DFT results

Compound & Symmetry & Method & Modulus of elasticity in shear [GPa] & Young's modulus (Y) [GPa] & ν & Volumetric mass density [g/cm³] & Bulk modulus [GPa] & A^U \\
\hline
Ag₈In₂Ga & C2/m, monoclinic & DFT-r2SCAN & 19.7 & 55.2 & 0.40 & 9.73 & 90.5 & 4.3 \\
Co₃Ge₄ & C2/m, monoclinic & DFT-r2SCAN & 67.2 & 172 & 0.28 & 7.90 & 131 & 0.90 \\
HfGeSi & Cmcm, orthorhombic & DFT-r2SCAN & 86.7 & 212 & 0.22 & 9.07 & 124 & 0.29 \\
C₁₂H₁₂F₃NO₃S & P1, triclinic & r2SCAN+rVV10 & 5.4 & 14.3 & 0.32 & 1.70 & 12.6 & 1.8 \\
TiMnCo & Imma, orthorhombic & DFT-r2SCAN & 89.9 & 219 & 0.22 & 6.62 & 127 & 0.22 \\
TiCu2 & P6/mmm & DFT-r2SCAN & 64.6 & 169 & 0.31 & 7.46 & 150 & 0.70 \\
Cd3O2Cl2 & P21/c & DFT-r2SCAN & 22.6 & 61.5 & 0.36 & 5.64 & 74.3 & 0.25 \\
Y₃IrPtAgIn₃ & P6̄, hexagonal & DFT-r2SCAN & 40.7 & 107 & 0.32 & 9.32 & 99.0 & 0.75 \\
Ti₃Ir₄Al₈ & Fm3̄m, cubic & DFT-r2SCAN & 103 & 258 & 0.26 & 8.41 & 176 & 0.15 \\
ordered CuGa₁.₅Al₀.₅ & P4̄m2, tetragonal & DFT-r2SCAN & 42.5 & 111 & 0.31 & 6.40 & 97.2 & 0.51 \\
NbV₂Mo₂ & R3̄m, rhombohedral & DFT-r2SCAN & 74.9 & 202 & 0.35 & 8.50 & 217 & 0.78 \\
C₃₂H₂₆N₂O₂S₄ & P1̄, triclinic & r2SCAN+rVV10 & 4.9 & 12.8 & 0.32 & 1.51 & 11.3 & 2.2 \\
AuRhTeO₆ & P3̄1c, trigonal & DFT-r2SCAN & 34.5 & 95.8 & 0.39 & 8.11 & 130 & 6.0 \\
Sr3Pd2Au2Si4 & Immm & DFT-r2SCAN & 37.1 & 96.9 & 0.31 & 6.89 & 81.4 & 0.19 \\
HfZr₂Ni₄Bi₄ & I4̄2m, tetragonal & DFT-r2SCAN & 58.6 & 148 & 0.27 & 10.1 & 105 & 0.04 \\
NbCoB & P6̄2m, hexagonal & DFT-r2SCAN & 165 & 410 & 0.24 & 8.19 & 264 & 0.27 \\